First-principles data

Crystal	Symmetry	Case	Theory	Result
pyrochlore Gd2Sn2O7	-	-1.5% biaxial strain parallel to (001)	PET-OMat-S (machine-learned potential)	strain energy per atom 6.158 meV per atom; mean biaxial stress (tension positive) -4.970 GPa
ScYTa2O8	C2, #5	-	revPBE	theoretical band gap Eg 3.81 eV